r2SCAN meta-GGA run on lithium magnesium fluoride (LiMgF3) (Imm2, no. 44) finished: formation energy = -3.51 eV per atom
r2SCAN meta-GGA run on Mn4FePt5 (P4/m) finished: formation energy = -0.65 eV per atom
r2SCAN+rVV10 run on magnesium oxide (MgO2) (I4/mcm, no. 140) finished: formation energy = -1.72 eV per atom; vs experiment: MgO2 (Pa-3): formation enthalpy = -148.9 kcal/mol (298 K)
r2SCAN+D4 run on As3NS4Br2 (Cm, no. 8) finished: formation energy = 0.11 eV per atom
r2SCAN meta-GGA run on Lu2Hf2O7 (Ama2) finished: formation energy = -3.79 eV per atom
r2SCAN meta-GGA run on lead copper oxide (Pb2Cu5O8) (Imm2, no. 44) finished: formation energy = -0.81 eV per atom
r2SCAN+U run on iron palladium fluoride (FePdF6) (P-1, no. 2) finished: formation energy = -2.05 eV per atom
r2SCAN meta-GGA run on MnPtAs (P4/nmm) finished: formation energy = -0.32 eV per atom
r2SCAN+rVV10 run on Cs2BiTaO6 (Fm-3m) finished: formation energy = -1.95 eV per atom
r2SCAN meta-GGA run on aluminum chromium oxide (Al3CrO6) (R3, no. 146) finished: formation energy = -3.07 eV per atom
r2SCAN meta-GGA run on sodium lithium nickel hydride (Na2LiNiH6) (Fm-3m, no. 225) finished: formation energy = -0.25 eV per atom
r2SCAN meta-GGA run on NiZnGe (F-43m) finished: formation energy = -0.16 eV per atom
r2SCAN+U run on RbFe2OCl5 (P-1, no. 2) finished: formation energy = -1.45 eV per atom
r2SCAN meta-GGA run on M-EuTaO4 finished: formation energy = -3.25 eV per atom
r2SCAN meta-GGA run on EuInGeH (P3m1, no. 156) finished: formation energy = -0.50 eV per atom
DFT (PBE) run on rubidium aluminum telluride (RbAlTe2) (C2/c, no. 15) finished: formation energy = -0.81 eV per atom
r2SCAN+rVV10 run on cadmium molybdenum bromide (CdMoBr6) (C2, no. 5) finished: formation energy = -0.79 eV per atom
r2SCAN+U run on radium manganese chloride (Ra2MnCl6) (Fm-3m, no. 225) finished: formation energy = -2.43 eV per atom
DFT (PBE) run on NaICl2 (R-3m, no. 166) finished: formation energy = -1.01 eV per atom
DFT (PBE) run on Co-Zn-Al compound CoZnAl2 (P42/mnm, no. 136) finished: formation energy = -0.33 eV per atom
DFT (PBE) run on Lu-Pt compound Lu3Pt4 (R-3, no. 148) finished: formation energy = -1.21 eV per atom
r2SCAN meta-GGA run on lutetium indium hafnium oxide (Lu2In2Hf3O12) (P-1, no. 2) finished: formation energy = -3.28 eV per atom
r2SCAN meta-GGA run on Li-Ca-Bi compound LiCaBi (P4/nmm, no. 129) finished: formation energy = -0.95 eV per atom
r2SCAN meta-GGA run on Ca3Fe(SO4)4 (Pmm2, no. 25) finished: formation energy = -2.12 eV per atom